## freestanding ZnO thin film with (0001) orientation and 10 cation layers derived from the wurtzite structure (P63mc), 2×2 slab, F⁻ on the positive side and H⁺ on the negative side, each at a coverage of 2 per 36 Å²
r2SCAN+rVV10 results
remark: not checked against measurements
average bond distance in metal layer 7 counting from the positively polarised surface: 1.971 Å
average bond distance in metal layer 8 counting from the positively polarised surface: 1.971 Å
average bond distance in metal layer 9 counting from the positively polarised surface: 1.972 Å
average bond distance in metal layer 10 counting from the positively polarised surface: 1.956 Å

## a free-standing (011) film of 8 cation layers cut from monoclinic (P21/c) Hf0.5Zr0.5O2, Hf and Zr in alternate planes, with 3 NH3 taken up on each face per 38 Å² cell
r2SCAN+rVV10 results
remark: not checked against measurements; sensitive to the arrangement of H
average nearest-neighbour bond length in cation plane 7 starting from the higher-vacuum-level face: 2.130 Å
average nearest-neighbour bond length in cation plane 8 starting from the higher-vacuum-level face: 2.150 Å